Crystal & Symmetry & System & Functional & Remark & Result \\
\hline
monoclinic MgZn$_{2}$Hg$_{3}$S$_{5}$Se & Cm & - & GGA-PBEsol & - & energy of formation -0.58 eV per atom \\
orthorhombic HfSn$_{2}$GeO$_{8}$ & Cmm2 & - & TPSSh & - & calculated smallest direct gap 3.012 eV \\
rhombohedral silver tantalate & R-3 & - & r²SCAN+D3(BJ) & - & calculated band gap 2.73 eV \\
Hg2Zn3S3Te2 & R3m & - & r²SCAN & - & lattice constant a 4.139 Å; lattice constant c 51.56 Å; density 6.178 g/cm³; mean distance to the nearest neighbour 2.452 Å \\
orthorhombic Ti$_{3}$V & Cmcm & - & HSE & - & volume 16.2 Å³ per atom \\
NbRu2In & Fm-3m & - & rev-vdW-DF2 & - & calculated band gap 0.00 eV \\
tetragonal AuHg$_{2}$AlS$_{4}$ & I-42m & - & PET-OMat-S+D3(BJ) (machine-learned potential) & - & volume 23.1 Å³ per atom \\
rhombohedral BeCd$_{6}$SeTe$_{6}$ & R3m & - & HSE & - & mean electron mass 0.13 electron masses \\
monoclinic PbZn$_{3}$Se$_{2}$Te$_{2}$ & Pm & - & HSE & - & energy of formation -0.58 eV per atom \\
Sc2SnSe & R-3m & - & PET-OMat-S (machine-learned potential) & - & shear modulus (Hill average) 18.44 GPa; Young's modulus (Hill average) 50.74 GPa; elastic constant C11 85.99 GPa; elastic constant C12 45.72 GPa; elastic constant C13 67.61 GPa; elastic constant C33 98.32 GPa \\
orthorhombic HfTi$_{2}$SiO$_{8}$ & Cmm2 & under an applied pressure of 6 GPa & GGA-PBEsol & without LO-TO splitting & top optical phonon 855 cm⁻¹ \\
Ta2W4Nb & R-3m & - & r²SCAN+SOC & - & energy of formation -0.06 eV per atom \\